Task: estimate the HISS result for the (11-20) surface of SrAg2Te2 [P-3m1] (13.9 Å film).
Answer: calculated energy gap 2.2 eV